Computed values

Within LAK on r2SCAN geometries, the nearest metal to an H on metal at an O vacancy holding one H (charge +1) in underdense amorphous InGaZnO4 of density 5.24 g/cm³ (remark: such values missed their lab check, which had only other elements; a learned potential made the glass; some sites include a lasting rearrangement of the glass) is found to have a size of the quadrupole coupling C_Q of ¹¹⁵In (mean over 4 sites where that is In) of 249 MHz, a size of the quadrupole coupling C_Q of ¹¹⁵In (lowest of 4 sites where that is In) of 203 MHz, a size of the quadrupole coupling C_Q of ¹¹⁵In (highest of 4 sites where that is In) of 312 MHz and a scatter (1σ) of the size of the quadrupole coupling C_Q of ¹¹⁵In (over 4 sites where that is In) of 48 MHz.
Within LAK on r2SCAN geometries, a metal with a share of the trapped electrons at an O vacancy (charge 0) in non-crystalline In-Ga oxide of metal composition In:Ga = 2:1 (remark: such values missed their lab check, which had only other elements; a learned potential made the glass; some sites may ionize in a larger cell; some sites include a lasting rearrangement of the glass) is found to have a size of the quadrupole coupling C_Q of ¹¹⁵In (mean over 10 sites where that is In) of 232 MHz, a size of the quadrupole coupling C_Q of ¹¹⁵In (lowest of 10 sites where that is In) of 75 MHz, a size of the quadrupole coupling C_Q of ¹¹⁵In (highest of 10 sites where that is In) of 401 MHz, a scatter (1σ) of the size of the quadrupole coupling C_Q of ¹¹⁵In (over 10 sites where that is In) of 95 MHz, a size of the quadrupole coupling C_Q of ¹¹⁵In (mean over the 5 sites where it's bonded to 4 O) of 253 MHz and a size of the quadrupole coupling C_Q of ¹¹⁵In (mean over the 4 sites where it's bonded to 5 O) of 187 MHz.
The metal atom (of those within 4 Å) whose 1s level changes most at interstitial H (charge +1) in non-crystalline In-Ga oxide of metal composition In:Ga = 1:1 was studied in HSE06 on r2SCAN geometries (remark: such values missed their lab check, which had only other elements; a learned potential made the glass; some sites include a lasting rearrangement of the glass), where its size of the quadrupole coupling C_Q of ¹¹⁵In (mean over 10 sites where that is In) equals 273 MHz, its size of the quadrupole coupling C_Q of ¹¹⁵In (lowest of 10 sites where that is In) equals 164 MHz, its size of the quadrupole coupling C_Q of ¹¹⁵In (highest of 10 sites where that is In) equals 362 MHz and its scatter (1σ) of the size of the quadrupole coupling C_Q of ¹¹⁵In (over 10 sites where that is In) equals 61 MHz.
The metal atom (of those within 4 Å) whose 1s level changes most at an O vacancy (charge +2) in amorphous indium gallium zinc oxide with an atomic ratio of In:Ga:Zn = 4:2:3 was studied in HSE06 on r2SCAN geometries (remark: such values missed their lab check, which had only other elements; a learned potential made the glass; some sites include a lasting rearrangement of the glass), where its size of the quadrupole coupling C_Q of ¹¹⁵In (mean over 8 sites where that is In) equals 270 MHz, its size of the quadrupole coupling C_Q of ¹¹⁵In (lowest of 8 sites where that is In) equals 181 MHz, its size of the quadrupole coupling C_Q of ¹¹⁵In (highest of 8 sites where that is In) equals 385 MHz, its scatter (1σ) of the size of the quadrupole coupling C_Q of ¹¹⁵In (over 8 sites where that is In) equals 68 MHz, its size of the quadrupole coupling C_Q of ¹¹⁵In (mean over the 3 sites where it's bonded to 4 O) equals 246 MHz and its size of the quadrupole coupling C_Q of ¹¹⁵In (mean over the 5 sites where it's bonded to 5 O) equals 284 MHz.